- gas-phase reaction Al(CH3CH(CH2)CH3)2(CH3) → Al(CH3CH(CH2)CH3)(CH3)2 + CH3CHCH2: PBE0-D3(BJ) transition-state imaginary frequency, given as a positive number 447 cm⁻¹, breaking C–C bond length in the transition state 2.135 Å, length of the breaking Al-C bond in the transition state 2.028 Å, transition-state Al–C distance for the bond being formed 2.15 Å
- RhSi (space group Pnma), Rh vacancy: RPBE (remark: the same calculation in r2SCAN missed its lab check on diffusion in compounds; a lower path may exist) migration energy along a 2.38 eV, activation energy for diffusion along a (formation + migration), stoichiometric crystal at 300 °C 4.34 eV, migration barrier along b 2.52 eV, activation energy Q for diffusion ∥ b, defect formation energy plus migration barrier, stoichiometric compound at 300 °C 4.48 eV, migration barrier along c 3.04 eV, E_a of diffusion along [001], formation energy included, stoichiometric material at 300 °C 5.00 eV
- orthorhombic IrSi (space group Pnma), interstitial Si (Si_i): DFT (PBEsol) (remark: the same calculation in r2SCAN missed its lab check on diffusion in compounds; the perfect crystal would probably distort at 0 K; the crystal distorts easily, so it may depend on the cell; may not be converged with the cell's size) activation energy Q for diffusion ∥ b, defect formation energy plus migration barrier, stoichiometric compound at 300 °C 3.44 eV, E_a of diffusion along [001], formation energy included, stoichiometric material at 300 °C 3.44 eV
- hydroxylated bixbyite In2O3(111) surface with 3.4 bridging OH groups per nm², surface In atom (bonded to 5 O; 1.5 Å below the adsorbate-free surface's top heavy atom) beside the adsorbed product of the step O-H* + HfCl4 → O-HfCl3* + HCl, at a coverage of 0.56/nm²: PBEsol ΔSCF on r²SCAN+rVV10 geometries (remark: its lab check passed, but had no case like this; its calibration, in a metal, may not carry over; the product may have lower forms) indium 3d5/2 ionisation energy referred to the adsorbate-free surface's vacuum level after calibration against a single measured line 448.67 eV
- protonolysis reaction TiCl4 + CH3CH(CH3)OH → Ti(CH3CH(CH3)O)Cl3 + HCl in the gas phase: transition-state theory with Eckart tunneling on ωB97M-V//ωB97X-D3(BJ) (remark: this method missed its lab check on rates) log10(k_∞/cm³ molecule⁻¹ s⁻¹) at 100 °C -16.5, log10(k_∞/cm³ molecule⁻¹ s⁻¹) at 200 °C -16.2, log10(k_∞/cm³ molecule⁻¹ s⁻¹) at 300 °C -15.9, log10(k_∞/cm³ molecule⁻¹ s⁻¹) at 400 °C -15.7
- gaseous WCpH, name: (cyclopentadienyl)hydridotungsten: B2GP-PLYP-D3(BJ)//ωB97X-D3(BJ) (remark: the singlet is spin-contaminated, so the true gap is probably about twice this) relative electronic energy of the singlet (triplet = 0) 0.11 eV
- single gas-phase pair of neutral B and Bi atoms, lowest electronic state obtained, classical binary collision, repulsive part of the potential only, energy in the centre-of-mass frame: scalar-relativistic ωB97M-V (remark: not checked against measurements) transport cross-section σ_tr at E = 100 eV 2.93 Å², transport cross-section σ_tr at E = 300 eV 1.68 Å², transport cross-section σ_tr at E = 1000 eV 0.813 Å², transport cross-section σ_tr at E = 3000 eV 0.366 Å²
- monoclinic HfO2, La dopant on a Hf site (La_Hf), charge +1, spin 1, about C1 symmetry, nucleus: La with 7 O at 2.31 to 2.42 Å, part of the defect, 2.34 Å from the atom with the most spin: HSE06 hybrid DFT (remark: a lower, rearranged state exists; the isotropic part lacks core polarization) lanthanum-139 principal hyperfine constant closest to zero 59.6 MHz, middle eigenvalue of the ¹³⁹La hyperfine interaction tensor (ordered by absolute value) 98.2 MHz, eigenvalue of the ¹³⁹La hyperfine interaction tensor with the largest absolute value 124 MHz
- reaction tmeda* → CH3N(CH2)CH2CH2N(CH3)CH3* + H* on Si-terminated CoSi2(111), tmeda: tetramethylethylenediamine: harmonic transition-state theory on rev-vdW-DF2 (remark: this method missed its lab check on barriers) log10 of the forward rate constant in s⁻¹ at 200 °C 1.5, log10 of the forward rate constant in s⁻¹ at 300 °C 3.4, log10 of the forward rate constant in s⁻¹ at 400 °C 4.7, log10 k_b (s⁻¹ per site, unit coverages) at 300 °C 5.1, log10 of the reactive uptake coefficient per gas-surface collision at T = 300 °C -2.3
- Ir (space group Fm-3m), S trapped at a vacancy: RPBE on rescaled r²SCAN geometries (remark: not checked against measurements; the small cell strains the interstitial, raising its energy) base-10 logarithm of the number of vacancies per host atom needed to bind half of the sulfur atoms at 100 °C -54.1, base-10 logarithm of the number of vacancies per host atom needed to bind half of the sulfur atoms at 400 °C -30.7, base-10 logarithm of the number of vacancies per host atom needed to bind half of the sulfur atoms at 800 °C -19.9
- bare buckled-dimer Si(100), p(2×2) cell, following HF adsorption to 0.8 × 10¹⁴ molecules cm⁻², removal of one surface atom as SiF(g), A = 1.18 nm² per surface cell: r²SCAN+rVV10 (remark: not checked against measurements; an upper bound) E_removal (easiest site found, any ligands from the surface) 5.99 eV
- Cd_Ga in free-standing monolayer GaSe: rev-vdW-DF2 (remark: a lower bound, as the guest's own compounds aren't counted; not checked against measurements) formation energy of the neutral defect (Ga-rich, Cd from hcp Cd) 1.16 eV, formation energy of the neutral defect (Se-rich, Cd from hcp Cd) 0.10 eV
- gas-phase dissociation Mo(MeCp)(CO) → Mo(MeCp) + CO: r²SCAN-D4//ωB97X-D3(BJ) (remark: not checked against measurements; a ground state's spin is unsure) 0 K bond dissociation energy 2.45 eV
- the reaction MoO2Cl2* → MoO2Cl* + Cl* on Mo(110) precovered with 23.2 B per nm², 1.12 nm² cell: harmonic transition-state theory on RPBE//rev-vdW-DF2 (remark: may be too fast, as any rise to the separated fragments isn't counted) log10 of the forward rate constant in s⁻¹ at 200 °C 5.0, log10 of the forward rate constant in s⁻¹ at 300 °C 6.3, log10 of the forward rate constant in s⁻¹ at 400 °C 7.2, log10 of the reactive uptake coefficient per gas-surface collision at T = 300 °C -7.8
- AlN(10-10), with one F on each top Al and one H on each top N, etch step *AlF + *NH + HF(g) + HF(g) → *AlF-F + *NH-H + HF(g) (HF splitting its H-F bond over AlF and NH, with a second HF as the proton's relay), 0.93 nm² cell: rev-vdW-DF2//r²SCAN+rVV10 (remark: not checked against measurements; a better way to the gas may need less) overall activation barrier including desorption (largest uphill energy difference from any state to a later one) 2.19 eV
- Si–C bond cleavage in the SiC or SiCO cluster model Si(OH)3-CH2SiH3 by H3PO4 in aqueous solution, explicit solvation by 3 extra waters, 1 molar etchant, dissociative channel: ωB97M-V/SMD//B3LYP-D4 (remark: this method missed its lab check) relative Gibbs energy of the pre-reactive complex (25 °C, separated reactants as zero) 24.7 kJ/mol, G_rel of the first intermediate (uncleaved bond) at 25 °C, referenced to the free reactants 147.5 kJ/mol, relative Gibbs free energy of intermediate 2 at 25 °C (bond broken and not replaced, separated reactants = 0) 127.2 kJ/mol, Gibbs energy of the third intermediate relative to the separated reactants (with the bond broken and nothing in its place, 25 °C) 125.8 kJ/mol, free energy of the fourth transition state (forming the Si–O bond) with respect to the isolated reactants at 25 °C 131.5 kJ/mol, Gibbs free energy change from the separated reactants to the product complex at 25 °C -60.9 kJ/mol